DFT results

formula	symmetry	theory	result
LiBaInSb2	I-4m2	r2SCAN+rVV10	valence-band separation Ev1 − Ev2 0.45 eV
Sr3ZnPdO6	R-3c, no. 167	DFT-r2SCAN	elastic modulus c11 206 GPa; elastic modulus c12 80.6 GPa; elastic modulus c13 65.7 GPa; elastic modulus c33 250 GPa; elastic modulus c44 48.3 GPa; elastic modulus c14 0.8 GPa